Computed values

HISS+SOC predicts that HgPd₇ (Fm3̄m) has a volume of 15 Å³/atom.